SCAN0 gives H<sub>2</sub>SSr<sub>2</sub> (space group I4/mmm) a strong-absorption onset (α = 10 μm⁻¹) of 5.404 eV, an optical reflectivity at a wavelength of 589 nm of 10.97 %, an index of refraction at 589 nm of 1.991, an extinction coefficient k at 589 nm of 0.000, an index of refraction at 193 nm of 2.773 and an extinction coefficient k at 193 nm of 0.694.

rev-vdW-DF2 predicts that BiCl<sub>4</sub>Li<sub>2</sub>S<sub>2</sub>Sb (space group Amm2) has a strong-absorption onset (α = 10 μm⁻¹) of 2.898 eV, an optical reflectivity at a wavelength of 589 nm of 24.64 %, an index of refraction at 589 nm of 2.971, an extinction coefficient k at 589 nm of 0.031, an index of refraction at 193 nm of 0.851 and an extinction coefficient k at 193 nm of 1.441.

PBEsol+D3(BJ) predicts that monosilane (space group C2/c) has a strong-absorption onset (α = 10 μm⁻¹) of 5.898 eV, an optical reflectivity at a wavelength of 589 nm of 9.422 %, an index of refraction at 589 nm of 1.886, an extinction coefficient k at 589 nm of 0.000, an index of refraction at 193 nm of 3.078 and an extinction coefficient k at 193 nm of 0.908.

DFT-HSE06 gives Cl<sub>4</sub>K<sub>2</sub>RbTl (space group P2/m) a strong-absorption onset (α = 10 μm⁻¹) of 5.551 eV, an optical reflectivity at a wavelength of 589 nm of 6.099 %, an index of refraction at 589 nm of 1.656, an extinction coefficient k at 589 nm of 0.000, an index of refraction at 193 nm of 2.078 and an extinction coefficient k at 193 nm of 0.517.